First-principles data

compound; system; functional; remark; result
N dangling bond (backed by two Si) near the interface of Si3N4 on Si(001); 3.3 Å into the amorphous Si3N4 from interface 1, total charge 0, reaction: N• + H2 → N-H + H; r2SCAN+rVV10; "one path at one site in one model; an end point may not be fully relaxed; more than one step, with one saddle converged; not checked against measurements"; reverse barrier 0.34 eV
amorphous InGaZnO4 of low density (5.53 g/cm³); "H atom (of a hydroxyl; nearest O at 0.979 and 2.02 Å; its O has Ga at 1.92 Å (which has 5 O), Zn at 2.09 Å (4 O), Zn at 2.13 Å (4 O)) at interstitial H (charge +1; as a hydroxyl; nearest metals Zn at 2.4 Å, Zn at 2.4 Å, Zn at 2.4 Å, Ga at 2.4 Å and In at 2.7 Å)"; LAK on r2SCAN geometries; "such values missed their lab check, which had only other elements; a learned potential made the glass"; "quadrupole coupling C_Q of ²H 0.252 MHz; field-gradient asymmetry η 0.06"
OH-terminated amorphous SiO2 (4.1 OH nm⁻²); reaction Mo(MeCp)(CO)2(NO) → Mo(MeCp)(CO)(NO)* + CO (Mo(MeCp)(CO)2(NO) = dicarbonyl(methylcyclopentadienyl)(nitrosyl)molybdenum), supercell area 1.45 nm², p_gas = 10 Pa; transition-state theory on HSE06-D3(BJ)//r2SCAN+rVV10; "r2SCAN+rVV10 missed its lab check on sticking probabilities; a lower path may exist; one patch of a glass that a learned potential made; the slab has a lower form; with estimated vibrations"; log10 of the rate constant of the reaction from the adsorbed state in s⁻¹ (250 °C) -6.6
Nb(CH3)2* → Nb(CH2)(CH3)* + H* on the Si-terminated NbSi2(10-12) surface; -; harmonic transition-state theory on r2SCAN+rVV10//rev-vdW-DF2; "the same calculation in rev-vdW-DF2 missed its lab check on barriers; a bond is so stretched that an adsorbate may be little more than its pieces"; "log10 of the forward rate constant in s⁻¹ (200 °C) 4.1; log10 of the forward rate constant in s⁻¹ (300 °C) 5.6; log10 of the forward rate constant in s⁻¹ (400 °C) 6.7"